crystal & symmetry & theory & remark & formation energy [eV/atom] & experiment \\
\hline
Cs2PbClI3Br2 & Fmm2 & PET-OMat-S (machine-learned potential) & - & -1.16 & - \\
KBaTi$_2$O$_6$ & Pmm2 & PBEsol & - & -2.77 & - \\
Sn$_3$HfO$_8$ & Immm & PBEsol & - & -2.16 & - \\
CaB2Se4 & Cccm & r²SCAN & - & -0.77 & - \\
CaAg$_3$Ge & P4mm & vdW-DF3-opt1 & - & -0.21 & - \\
YHfPt$_4$Ge$_2$ & P$\bar{6}$m2 & PET-OMat-S (machine-learned potential) & - & -0.92 & - \\
CaTaO3 & R3c & MS-PBEl & doubtful: it includes the strain energy of another functional's geometry & -2.72 & - \\
Na$_2$AgAuS$_2$ & P$\bar{6}$m2 & PBEsol & - & -0.55 & - \\
YTi$_2$Mn$_3$ & P4/mmm & PBEsol & - & 0.00 & - \\
Pd$_4$S (tetrapalladium sulfide) & P$\bar{4}$2$_1$c & mBEEF & - & -0.18 & formation enthalpy = -67 kJ/mol (298 K) \\
HfAlSi & Fdd2 & r²SCAN & - & -0.32 & - \\
SrHg$_2$O$_3$ & Immm & HSE06 & doubtful: it includes the strain energy of another functional's geometry & -0.96 & - \\
LaMgAsO & P4/nmm & r²SCAN+rVV10 & - & -2.28 & - \\
ordered ScSe$_{0.5}$S$_{0.5}$ & R$\bar{3}$m & SOGGA & - & -1.84 & - \\
ZrSi$_2$C$_3$ & Imm2 & PET-MAD-S 1.6 (machine-learned potential) & - & -0.15 & - \\
Ti$_4$RuIrSi$_4$ & C2/m & HSE06 & - & -0.86 & - \\
RuB (ruthenium monoboride) & P$\bar{6}$m2 & LDA & doubtful: it includes the strain energy of another functional's geometry & -0.34 & - \\
Sc$_3$Pd$_2$Ga$_3$Si & P$\bar{6}$2m & PBEsol & - & -0.78 & - \\
Pb$_2$O$_3$ (dilead trioxide) & P2$_1$/c & PBEsol & - & -1.01 & formation enthalpy = -491.7 kJ/mol (298 K) \\
ordered YCl$_{1.5}$I$_{1.5}$ & P$\bar{6}$ & PET-MAD-S 1.6 (machine-learned potential) & doubtful: it relaxed to a cell whose proportions differ from the given one's by over 8% & -2.17 & - \\
ordered Ga$_{0.5}$In$_{0.5}$As$_{0.5}$Sb$_{0.5}$ & Pmm2 & HSE06 & doubtful: it includes the strain energy of another functional's geometry & -0.28 & - \\
Mg2Cu2AsP & Imma & PBEsol & - & -0.40 & - \\
ordered Hf$_{0.5}$Ti$_{0.5}$Al$_3$ & P$\bar{6}$m2 & optB86b-vdW & - & -0.31 & - \\
stannite-type Cu$_2$HgGeTe$_4$ & - & LDA & - & -0.05 & - \\
Sr2LaRuO6 & P-1 & LDA & not the ground state; doubtful: it includes the strain energy of another functional's geometry & -2.72 & - \\
Au$_3$NbS$_3$Te & R3m & r²SCAN & - & -0.41 & - \\
LaIrGaN & P4/nmm & BEEF-vdW & - & -0.82 & - \\
HfTaNbCu & F$\bar{4}$3m & rSCAN & - & 0.10 & - \\
ordered Sr$_{0.75}$Ca$_{0.25}$Hg$_2$ & Cm & r²SCAN & - & -0.55 & - \\
SrSnO$_3$ (strontium tin oxide) & C2/m & vdW-DF & - & -2.28 & - \\
AcOH & R$\bar{3}$m & r²SCAN & - & -2.36 & - \\
Pb$_4$CdS$_4$Se & R3m & r²SCAN & - & -0.68 & - \\